First-principles data

With r2SCAN meta-GGA, we obtain for Zr5InGa2 [I4/mcm] an occupation n_4s per Ga atom of 1.1, a band center ε_4s − E_F of occupied Ga states of -6.46 eV, an occupation n_4p per Ga atom of 2.4 and a band center ε_4p − E_F of occupied Ga states of -2.01 eV.
Calculations on ZnNbTi [Fmm2, orthorhombic] with r2SCAN meta-GGA yield a product of resistivity and electron mean free path along the least favourable axis of 37.1 ×10⁻¹⁶ Ω m².
With r2SCAN+rVV10, we obtain for BeMgTe₂ [Pmn2₁, orthorhombic] an occupation n_5s per Te atom of 1.6, a centroid of the occupied Te 5s PDOS (E_VBM = 0) of -10.66 eV, an occupation n_5p per Te atom of 4.7 and a centroid of the occupied Te 5p PDOS (E_VBM = 0) of -2.17 eV.
With r2SCAN meta-GGA, we obtain for Cu₂SrGeS₄ [P3₂21, trigonal] a centroid of the occupied S 3p PDOS (E_VBM = 0) of -3.80 eV.
With r2SCAN meta-GGA, we obtain for C24H16N8O12 [P-1] a r²SCAN bandgap excluding SOC of 1.82 eV.
With r2SCAN meta-GGA, we obtain for P₂Te₃O₁₁ [P2₁/c, monoclinic] a computed lowest direct bandgap including spin-orbit interaction of 3.91 eV.
With r2SCAN shifted to the HSE06 gap, we obtain for CsHgAlF6 [Imma] an absorption threshold for vertical transitions at α = 1 μm⁻¹ of 5.64 eV, a computed E_onset − E_g of 1.06 eV, an absorption threshold for vertical transitions at α = 10 μm⁻¹ of 6.25 eV, a 589 nm absorption coefficient due to k-conserving transitions of 0.00 per μm and a limiting efficiency of a 0.5-micrometre-thick solar cell based on the direct absorption spectrum of 0.0 %.
With r2SCAN+rVV10, we obtain for Ac₂PmK₃S₆ [C2/m, monoclinic] a formation enthalpy of -2.2 eV per atom.
Calculations on OsLiCl₆ [C2/m, monoclinic] with r2SCAN+rVV10 shifted to the HSE06 gap yield a 589 nm refractive index along an indicatrix axis inclined at 57° to a of 2.63, a refractive index at 589 nm in a direction 27° from the b axis of 2.82 and a 589 nm refractive index along an indicatrix axis inclined at 35° to a of 3.21.
With r2SCAN meta-GGA, we obtain for Ga₃Co₈Fe₄Ge [R3̄m, rhombohedral] a formation enthalpy of -0.3 eV per atom.
Calculations on C15H15N5O4 [P-1] with r2SCAN+rVV10 shifted to the HSE06 gap yield a n(0) of 2.08, an optical dielectric constant of 4.33, a real part of the complex refractive index at 589 nm of 3.53, a birefringence Δn at long wavelengths of 0.854, a Δn(589 nm) of 3.481 and an absorption threshold for vertical transitions at α = 1 μm⁻¹ of 2.12 eV.
With r2SCAN meta-GGA, we obtain for Cu₂PtSc₆ [Immm, orthorhombic] an orbital-resolved DOS at E_F for Sc 3d (eV⁻¹ per Sc atom) of 0.88, an orbital-resolved DOS at E_F for Pt 5d (eV⁻¹ per Pt atom) of 0.12 and an orbital-resolved DOS at E_F for Cu 3d (eV⁻¹ per Cu atom) of 0.085.